Computed values

At the r2SCAN+rVV10 level, C17H17N3O2 (space group P-1) shows an average QTAIM charge of C of 0.13 e, an average QTAIM charge of H of 0.06 e, an average QTAIM charge of O of -0.50 e and an average QTAIM charge of N of -0.73 e.
According to r²SCAN, HfZr2Rh intermetallic (space group P4/mmm) has an average QTAIM charge of Hf of -0.24 e, an average QTAIM charge of Zr of 0.96 e and an average QTAIM charge of Rh of -1.68 e.
According to r2SCAN+rVV10, the rubidium copper uranium telluride RbCuUTe3 (space group Cmcm) has an average QTAIM charge of Rb of 0.79 e, an average QTAIM charge of Cu of 0.16 e, an average QTAIM charge of U of 1.77 e and an average QTAIM charge of Te of -0.91 e.
According to r²SCAN, SrAgAl2 intermetallic (space group Cmcm) has an average QTAIM charge of Sr of 1.34 e, an average QTAIM charge of Ag of -2.24 e and an average QTAIM charge of Al of 0.45 e.
At the r²SCAN level, the scandium telluride Sc8Te (space group P-62m) shows an average QTAIM charge of Sc of 0.22 e and an average QTAIM charge of Te of -1.75 e.
At the r²SCAN level, the silver cadmium ruthenium oxide Ag3Cd2RuO6 (space group C2/m) shows an average QTAIM charge of Ag of 0.54 e, an average QTAIM charge of Cd of 1.33 e, an average QTAIM charge of Ru of 2.15 e and an average QTAIM charge of O of -1.07 e.
According to r²SCAN, Co5Ni2Ga intermetallic (space group Amm2) has an average QTAIM charge of Co of 0.05 e, an average QTAIM charge of Ni of -0.26 e and an average QTAIM charge of Ga of 0.28 e.
According to r²SCAN, Sr3Pt2Al2 intermetallic (space group Pbcm) has an average QTAIM charge of Sr of 1.29 e, an average QTAIM charge of Pt of -2.52 e and an average QTAIM charge of Al of 0.58 e.
According to r2SCAN+rVV10, BaLaAgSe3 (space group Cmcm) has an average QTAIM charge of Ag of 0.12 e, an average QTAIM charge of Ba of 1.47 e, an average QTAIM charge of La of 1.83 e and an average QTAIM charge of Se of -1.14 e.
According to r²SCAN, Th2Pd2In (space group P4/mbm) has an average QTAIM charge of Th of 1.66 e, an average QTAIM charge of Pd of -1.39 e and an average QTAIM charge of In of -0.53 e.
According to r²SCAN, CeRu2CP (space group Cmcm) has an average QTAIM charge of Ce of 1.65 e, an average QTAIM charge of Ru of 0.03 e, an average QTAIM charge of C of -1.11 e and an average QTAIM charge of P of -0.61 e.
At the r²SCAN level, Eu3Pd2 intermetallic (space group R-3) shows an average QTAIM charge of Eu of 1.04 e and an average QTAIM charge of Pd of -1.56 e.
At the r²SCAN level, SrMg2Sn2 intermetallic (space group P4/nmm) shows an average QTAIM charge of Sr of 1.41 e, an average QTAIM charge of Mg of 1.46 e and an average QTAIM charge of Sn of -2.16 e.
According to r2SCAN+rVV10, the barium cerium zirconium sulfide Ba3CeZrS6 (space group R-3c) has an average QTAIM charge of Ba of 1.48 e, an average QTAIM charge of Ce of 1.73 e, an average QTAIM charge of Zr of 1.98 e and an average QTAIM charge of S of -1.36 e.
At the r²SCAN level, BaSr4Zn5 intermetallic (space group P4/mmm) shows an average QTAIM charge of Ba of 1.02 e, an average QTAIM charge of Sr of 1.23 e and an average QTAIM charge of Zn of -1.19 e.
According to r²SCAN, the calcium platinum silicide CaPtSi (space group P21/c) has an average QTAIM charge of Ca of 1.42 e, an average QTAIM charge of Pt of -1.81 e and an average QTAIM charge of Si of 0.40 e.
At the r²SCAN level, LaPdAuGe2 (space group P4/nmm) shows an average QTAIM charge of La of 1.62 e, an average QTAIM charge of Pd of -0.84 e, an average QTAIM charge of Au of -0.72 e and an average QTAIM charge of Ge of -0.03 e.
According to r²SCAN, double perovskite Ba2O6SbTm has an average QTAIM charge of Ba of 1.58 e, an average QTAIM charge of Tm of 2.19 e, an average QTAIM charge of Sb of 3.05 e and an average QTAIM charge of O of -1.40 e.
According to r²SCAN, Hf2Cu2Zn intermetallic (space group P4/mbm) has an average QTAIM charge of Hf of 1.55 e, an average QTAIM charge of Cu of -1.31 e and an average QTAIM charge of Zn of -0.48 e.
At the r²SCAN level, the gallium tin sulfide Ga4SnS7 (space group Pc) shows an average QTAIM charge of Ga of 1.31 e, an average QTAIM charge of Sn of 1.09 e and an average QTAIM charge of S of -0.90 e.
According to r²SCAN, Ca2RhSn8 intermetallic (space group P4/mmm) has an average QTAIM charge of Ca of 1.34 e, an average QTAIM charge of Rh of -0.86 e and an average QTAIM charge of Sn of -0.23 e.
At the r²SCAN level, Ca2Pd3AuIn2 (space group P3m1) shows an average QTAIM charge of Ca of 1.40 e, an average QTAIM charge of Pd of -0.83 e, an average QTAIM charge of Au of -1.03 e and an average QTAIM charge of In of 0.36 e.
According to r²SCAN, Ca5(PO4)3 (space group P63/m) has an average QTAIM charge of Ca of 1.61 e, an average QTAIM charge of P of 3.87 e and an average QTAIM charge of O of -1.60 e.
At the r2SCAN+rVV10 level, Br7PoSb3 (space group Cm) shows an average QTAIM charge of Sb of 1.16 e, an average QTAIM charge of Po of -0.05 e and an average QTAIM charge of Br of -0.49 e.
According to r²SCAN, the scandium platinum arsenide Sc6PtAs2 (space group P-62m) has an average QTAIM charge of Sc of 1.34 e, an average QTAIM charge of Pt of -3.56 e and an average QTAIM charge of As of -2.24 e.
According to r2SCAN+rVV10, RbMgSbSe3 (space group P21/m) has an average QTAIM charge of Rb of 0.82 e, an average QTAIM charge of Mg of 1.64 e, an average QTAIM charge of Sb of 1.03 e and an average QTAIM charge of Se of -1.16 e.
According to r2SCAN+rVV10, the cesium strontium hydride Cs2SrH4 (space group I4/mmm) has an average QTAIM charge of Cs of 0.77 e, an average QTAIM charge of Sr of 1.51 e and an average QTAIM charge of H of -0.76 e.
According to r²SCAN, Ba4SrIn (space group P4/mmm) has an average QTAIM charge of Ba of 0.50 e, an average QTAIM charge of Sr of -0.38 e and an average QTAIM charge of In of -1.61 e.
At the r²SCAN level, C4HgN4S4Zn (space group I-4) shows an average QTAIM charge of Hg of 0.64 e, an average QTAIM charge of Zn of 1.40 e, an average QTAIM charge of C of 0.61 e, an average QTAIM charge of N of -1.41 e and an average QTAIM charge of S of 0.29 e.
At the r²SCAN level, the scandium osmium carbide Sc3OsC4 (space group C2/m) shows an average QTAIM charge of Sc of 1.68 e, an average QTAIM charge of Os of -0.15 e and an average QTAIM charge of C of -1.22 e.
At the r2SCAN+rVV10 level, GeSe6Sn5 (space group C2/m) shows an average QTAIM charge of Sn of 0.92 e, an average QTAIM charge of Ge of 0.70 e and an average QTAIM charge of Se of -0.88 e.
According to r2SCAN+rVV10, AsLa8Sb4Te3 (space group R-3m) has an average QTAIM charge of La of 1.58 e, an average QTAIM charge of Sb of -1.67 e, an average QTAIM charge of As of -1.77 e and an average QTAIM charge of Te of -1.38 e.